Calculated properties

Crystal, Space group, Theory, Remark, Energy relative to the composition-weighted average of WMo3Se8 and WZr3Se8 in their Pmm2 forms [meV/atom]
orthorhombic WZr2MoSe8, No. 25, PET-OMAD-S (machine-learned potential), doubtful: it includes the strain energy of another functional's geometry, 44.49